A15 Mo3Ir was studied in HSE06, where its DOS within ~0.4 eV of EF equals 0.900 states/eV per atom. rhombohedral LaZrP2 in R-3m, no. 166 was studied in r²SCAN, where its DOS within ~0.4 eV of EF equals 0.371 states/eV per atom. Within HSE06, tetragonal SrYO2Br in I4mm, no. 107 is found to have a mass density of 4.470 g/cm³, a mean distance to the closest neighbouring atom of 2.495 Å, a lattice constant a of 4.044 Å, a unit-cell edge length c of 13.10 Å and a mean bond length at the Br site for 22-fold coordination of 3.847 Å. Within r2SCAN+rVV10, Zr2CoNiGe2 in P21/c (2 + 2 superlattice) is found to have a ΔHf of -0.8 eV per atom. Within PBEsol, tetragonal LaRhBC in P4/nmm, no. 129 is found to have a DOS within ~0.4 eV of EF of 0.644 states/eV per atom. hexagonal Mg2PdAl in P63/mmc, no. 194 was studied in r2SCAN-L (remark: doubtful: it includes the strain energy of another functional's geometry), where its ΔHf equals -0.5 eV per atom. Within r²SCAN, tetragonal GaVO4 in I-4, no. 82 is found to have a ΔHf of -2.3 eV per atom. Ta2Nb2C3 in R-3m (2 + 2 superlattice) was studied in r2SCAN+SOC (remark: doubtful: it includes the strain energy of another functional's geometry), where its ΔHf equals -0.7 eV per atom. CrRu2ZnGa in Pmmn (2 + 2 superlattice) was studied in r²SCAN, where its calculated band-gap energy equals 0.0 eV. Within PBEsol, K2BrCl in P4/mmm (1 + 1 superlattice) is found to have a static dielectric constant ε0 of 6. Cu5Pt5InPb in Pmm2 (2 + 2 superlattice) was studied in HSE06, where its DOS within ~0.4 eV of EF equals 0.310 states/eV per atom. tetragonal Fe2Co2Al3Si in P4/mmm, no. 123 ((4,4) superlattice) was studied in LDA (remark: doubtful: it includes the strain energy of another functional's geometry), where its ΔHf equals -0.6 eV per atom.